Calculated properties

According to Ziman's formula (on r²SCAN's electron-phonon coupling, with PBEsol's spin-orbit correction), ScHf3 (space group Cmcm) (spin-orbit: if heavy) has a temperature coefficient of the phonon-limited resistivity at 300 K (r2SCAN, with any spin-orbit correction) of 0.353 % per K.

According to Ziman's formula (on r²SCAN's electron-phonon coupling, with PBEsol's spin-orbit correction), B4Co4TaY (space group P4/mmm, tetragonal) has a temperature coefficient of the phonon-limited resistivity at 300 K (r2SCAN, with any spin-orbit correction) of 0.407 % per K.

According to Ziman's formula (on r²SCAN's electron-phonon coupling, with PBEsol's spin-orbit correction), AuCdIn (space group F-43m) has a temperature coefficient of the phonon-limited resistivity at 300 K (r2SCAN, with any spin-orbit correction) of 0.343 % per K.

At the Ziman's formula (on r²SCAN's electron-phonon coupling, with PBEsol's spin-orbit correction) level, BCHf2 (space group Cmcm, orthorhombic) shows a temperature coefficient of the phonon-limited resistivity at 300 K (r2SCAN, with any spin-orbit correction) of 0.452 % per K.

At the Ziman's formula (on r²SCAN's electron-phonon coupling, with PBEsol's spin-orbit correction) level, AsIn2Pt8 (space group P4/mmm, tetragonal) shows a temperature coefficient of the phonon-limited resistivity at 300 K (r2SCAN, with any spin-orbit correction) of 0.346 % per K.

According to Ziman's formula (on r²SCAN's electron-phonon coupling, with PBEsol's spin-orbit correction), Bi3Ga3Zr10 (space group P-62m, hexagonal) has a temperature coefficient of the phonon-limited resistivity at 300 K (r2SCAN, with any spin-orbit correction) of 0.353 % per K.

At the Ziman's formula (on r²SCAN's electron-phonon coupling, with PBEsol's spin-orbit correction) level, SbTeY2 (space group P4/mmm, tetragonal) shows a temperature coefficient of the phonon-limited resistivity at 300 K (r2SCAN, with any spin-orbit correction) of 0.350 % per K.

According to Ziman's formula (on r²SCAN's electron-phonon coupling, with PBEsol's spin-orbit correction), LuSn2 (space group Cmcm, orthorhombic) has a temperature coefficient of the phonon-limited resistivity at 300 K (r2SCAN, with any spin-orbit correction) of 0.345 % per K.